First-principles data

Crystal, Space group, Case, Method, Remark, log10 of the vacancy concentration per host atom required to trap 50% of the Cl at 100 °C, log10 of the vacancy concentration per host atom required to trap 50% of the Cl at 400 °C, log10 of the vacancy concentration per host atom required to trap 50% of the Cl at 800 °C
zirconium disilicide, "Cmcm, No. 63", V_Zr–Cl complex, PBEsol on rescaled r2SCAN geometries, not checked against measurements, -31.2, -17.4, -11.0